r2SCAN+rVV10 run on single Ir adatom on bare hexagonal La2O3(0001), allowing chemical reaction with the surface (remark: this method missed its lab check; it reacts with the surface, and a lower structure may well be missing) finished: energy released on adsorbing a free atom from vacuum (positive if exothermic) = 3.08 eV
rev-vdW-DF2 run on isolated Mo_ad on F:Si(100)-(2×1) (one Si–F bond per dimer atom), allowing chemical reaction with the surface (remark: the same calculation in r2SCAN+rVV10 missed its lab check; an atom lies within the surface; it reacts with the surface, and a lower structure may well be missing) finished: energy released on adsorbing a free atom from vacuum (positive if exothermic) = 3.61 eV
rev-vdW-DF2 run on single Al adatom on clean Ge(100)-p(2×2) with buckled dimers, adsorbed without reacting with the surface (remark: the same calculation in r2SCAN+rVV10 missed its lab check) finished: energy released on adsorbing a free atom from vacuum (positive if exothermic) = 2.63 eV
GGA-PBEsol run on a single Ti adatom on monolayer 1T-HfS2, unreacted with the surface (remark: the same calculation in r2SCAN+rVV10 missed its lab check) finished: energy released on adsorbing a free atom from vacuum (positive if exothermic) = 5.33 eV
GGA-PBEsol run on single W adatom on chlorinated monoclinic HfO2(-111), with 2.3 terminal Cl and 6.9 bridging Cl per nm², allowing chemical reaction with the surface (remark: the same calculation in r2SCAN+rVV10 missed its lab check; may include a change of the surface itself; it reacts with the surface, and a lower structure may well be missing) finished: energy released on adsorbing a free atom from vacuum (positive if exothermic) = 4.58 eV
HSE06+D3(BJ)//r2SCAN+rVV10 run on a single Sn adatom on bare MgO(100), unreacted with the surface (remark: the same calculation in r2SCAN+rVV10 missed its lab check; the program warned about an electronic state) finished: energy released on adsorbing a free atom from vacuum (positive if exothermic) = 1.57 eV
rev-vdW-DF2 run on a single Ru adatom on bare β-Si3N4(0001), unreacted with the surface (remark: the same calculation in r2SCAN+rVV10 missed its lab check; the surface is metastable, as it has a lower form) finished: energy released on adsorbing a free atom from vacuum (positive if exothermic) = 5.57 eV
GGA-PBEsol run on one adsorbed Rh atom on the bare (101̄0) surface of GaN, adsorbed without reacting with the surface (remark: the same calculation in r2SCAN+rVV10 missed its lab check) finished: energy released on adsorbing a free atom from vacuum (positive if exothermic) = 3.76 eV
rev-vdW-DF2 run on a single W adatom on α-cristobalite SiO2(101) with 4.9 F per nm², unreacted with the surface (remark: the same calculation in r2SCAN+rVV10 missed its lab check; rests on an intact structure that is metastable against reacting with the surface) finished: energy released on adsorbing a free atom from vacuum (positive if exothermic) = 0.22 eV
RPBE run on a single Rh adatom on Cu(100), unreacted with the surface (remark: the same calculation in r2SCAN+rVV10 missed its lab check) finished: energy released on adsorbing a free atom from vacuum (positive if exothermic) = 3.55 eV
rev-vdW-DF2 run on a single Ru adatom on bare rutile TiO2(110), unreacted with the surface (remark: the same calculation in r2SCAN+rVV10 missed its lab check; depends on the slab's thickness) finished: energy released on adsorbing a free atom from vacuum (positive if exothermic) = 2.76 eV
GGA-PBEsol run on isolated Ru adatom on clean Ta-terminated θ-TaN(0001), adsorbed without reacting with the surface (remark: the same calculation in r2SCAN+rVV10 missed its lab check) finished: energy released on adsorbing a free atom from vacuum (positive if exothermic) = 7.92 eV
RPBE run on single molybdenum adatom on the (111) surface of TiN with a full monolayer of fluorine where the next nitrogen layer would be, adsorbed without reacting with the surface (remark: the same calculation in r2SCAN+rVV10 missed its lab check; rests on an intact structure that is metastable against reacting with the surface; an idealized termination) finished: energy released on adsorbing a free atom from vacuum (positive if exothermic) = 0.01 eV
RPBE run on single Pt adatom on clean NiSi(010) (Pnma setting with b as the shortest axis), allowing chemical reaction with the surface (remark: the same calculation in r2SCAN+rVV10 missed its lab check; may include a change of the surface itself; it reacts with the surface, and a lower structure may well be missing; the thin slab distorts; the surface is metastable, as it has a lower form) finished: energy released on adsorbing a free atom from vacuum (positive if exothermic) = 5.85 eV
rev-vdW-DF2 run on single Au atom adsorbed on graphene, adsorbed without reacting with the surface (remark: the same calculation in r2SCAN+rVV10 missed its lab check) finished: energy released on adsorbing a free atom from vacuum (positive if exothermic) = 0.38 eV
r2SCAN+rVV10 run on Sn/Mo(110) (single adatom), adsorbed without reacting with the surface (remark: this method missed its lab check) finished: energy released on adsorbing a free atom from vacuum (positive if exothermic) = 4.65 eV
RPBE run on Ru/Ti(0001) (single adatom), adsorbed without reacting with the surface (remark: the same calculation in r2SCAN+rVV10 missed its lab check; the slab's magnetism may be an artefact) finished: energy released on adsorbing a free atom from vacuum (positive if exothermic) = 6.37 eV
r2SCAN+rVV10 run on Bi/Ru(0001) (single adatom), adsorbed without reacting with the surface (remark: this method missed its lab check) finished: energy released on adsorbing a free atom from vacuum (positive if exothermic) = 4.30 eV
GGA-PBEsol run on isolated Sn atom on a single MoS₂ layer, adsorbed without reacting with the surface (remark: the same calculation in r2SCAN+rVV10 missed its lab check; the program warned about an electronic state) finished: energy released on adsorbing a free atom from vacuum (positive if exothermic) = 1.20 eV
HSE06+D3(BJ)//r2SCAN+rVV10 run on single Ti adatom on hydroxylated α-Al2O3(0001), with 15.3 bridging OH per nm², allowing chemical reaction with the surface (remark: the same calculation in r2SCAN+rVV10 missed its lab check; it reacts with the surface, and a lower structure may well be missing) finished: energy released on adsorbing a free atom from vacuum (positive if exothermic) = 1.39 eV
r2SCAN+rVV10 run on Al/Pt(111) (single adatom), adsorbed without reacting with the surface (remark: this method missed its lab check; the program warned about an electronic state) finished: energy released on adsorbing a free atom from vacuum (positive if exothermic) = 5.28 eV
GGA-PBEsol run on a single Bi adatom on monolayer WSe2, unreacted with the surface (remark: the same calculation in r2SCAN+rVV10 missed its lab check) finished: energy released on adsorbing a free atom from vacuum (positive if exothermic) = 0.26 eV
HSE06+D3(BJ)//r2SCAN+rVV10 run on one adsorbed Ti atom on the bare (101̄0) surface of AlN, adsorbed without reacting with the surface (remark: the same calculation in r2SCAN+rVV10 missed its lab check) finished: energy released on adsorbing a free atom from vacuum (positive if exothermic) = 3.55 eV
r2SCAN+rVV10 run on one adsorbed Ru atom on the bare (110) surface of NiAl, adsorbed without reacting with the surface (remark: this method missed its lab check) finished: energy released on adsorbing a free atom from vacuum (positive if exothermic) = 4.54 eV
HSE06+D3(BJ)//r2SCAN+rVV10 run on one adsorbed Cu atom on the bare (110) surface of InP, adsorbed without reacting with the surface (remark: the same calculation in r2SCAN+rVV10 missed its lab check; an atom lies within the surface) finished: energy released on adsorbing a free atom from vacuum (positive if exothermic) = 2.33 eV
HSE06+D3(BJ)//r2SCAN+rVV10 run on a single Mo adatom on monolayer MoSe2, unreacted with the surface (remark: the same calculation in r2SCAN+rVV10 missed its lab check) finished: energy released on adsorbing a free atom from vacuum (positive if exothermic) = 1.25 eV
RPBE run on Ni/Al(111) (single adatom), adsorbed without reacting with the surface (remark: the same calculation in r2SCAN+rVV10 missed its lab check) finished: energy released on adsorbing a free atom from vacuum (positive if exothermic) = 3.66 eV
GGA-PBEsol run on one adsorbed Ta atom on the bare (100) surface of TiC, adsorbed without reacting with the surface (remark: the same calculation in r2SCAN+rVV10 missed its lab check) finished: energy released on adsorbing a free atom from vacuum (positive if exothermic) = 6.36 eV
GGA-PBEsol run on single Co atom adsorbed on monolayer 1T-PtSe₂, adsorbed without reacting with the surface (remark: the same calculation in r2SCAN+rVV10 missed its lab check; rests on an intact structure that is metastable against reacting with the surface) finished: energy released on adsorbing a free atom from vacuum (positive if exothermic) = 3.07 eV
GGA-PBEsol run on a single Al adatom on W(110), unreacted with the surface (remark: the same calculation in r2SCAN+rVV10 missed its lab check) finished: energy released on adsorbing a free atom from vacuum (positive if exothermic) = 4.24 eV
r2SCAN+rVV10 run on single Ti adatom on the bare W termination of WC(0001), adsorbed without reacting with the surface (remark: this method missed its lab check) finished: energy released on adsorbing a free atom from vacuum (positive if exothermic) = 4.69 eV